Calculated properties

AlInSc2N4 (P4/mmm, tetragonal), neutral In-site vacancy, 32-site supercell / HSE06 (remark: doubtful: the run may have ended in a false, metastable or unconverged electronic or spin state) / computed electronic gap between occupied and empty levels: 0.000 eV
MnZnAsO (P4/nmm, tetragonal), neutral As-site vacancy, 32-site supercell / PBEsol / N(E) within ~0.4 eV of E_F: 0.339 states/eV per atom / spin polarisation near the Fermi level: -19.19 % / largest on-site spin moment: 3.881 μ_B
InMn4Nb (F-43m, cubic), Pb at the In position, 1/4 substitution / PET-OMat-S (machine-learned potential) / energy of substitution: 1.2 eV
Mo3NbS8 (Cm, monoclinic), atomically thin sheet, 1L / HSE06+D3(BJ) / N(E) within ~0.2 eV of E_F: 0.172 states/eV per atom
Co2Ca2SiN (Immm, orthorhombic) / r²SCAN / average volume per atom: 16 Å³/atom
V5RhPt4 (P4/mmm) / optB88-vdW / N(E) within ~0.4 eV of E_F: 0.920 states/eV per atom
Hf4SeS (P-6m2, hexagonal), Cl at the S position, 1/4 substitution / HSE06 / N(E) within ~0.4 eV of E_F: 0.455 states/eV per atom
Zn2RbBO3Br2 (R32, rhombohedral), neutral Br-site vacancy, relative to the pure elements, supercell of 36 atoms / r²SCAN+D3(BJ)-ATM (remark: doubtful: it includes the strain energy of another functional's geometry) / defect formation energy: 4.1 eV
BiCuO2(010) surface (C2/m, monoclinic), 9.0-Å-thick slab / AM05 (remark: doubtful: it includes the strain energy of another functional's geometry) / γ_surf: 0.4 J/m^2
Sn2Ta(100) surface (Fddd, orthorhombic), 8.4-Å-thick slab / HSE06 (remark: doubtful: it includes the strain energy of another functional's geometry) / γ_surf: 1.5 J/m^2
Ga2NiSc(010) surface (Cmcm, orthorhombic), 18.9-Å-thick slab / vdW-DF3-opt1 (remark: doubtful: it includes the strain energy of another functional's geometry) / γ_surf: 1.5 J/m^2
ScOF (Fddd, orthorhombic), neutral F-site vacancy, 48-site supercell / r²SCAN / net spin magnetisation per cell: 1 μ_B / largest on-site spin moment: 0.119 μ_B